| formula | space group | theory | remark | mixing energy relative to Cu2CdGeS2Se2 and Ag2CdGeS2Se2 in the Fmm2 structure [meV/atom] |
|---|---|---|---|---|
| Cu3AgCd2Ge2S4Se4 | C2, no. 5 | SCAN0 | doubtful: it includes the strain energy of another functional's geometry | 4.820 |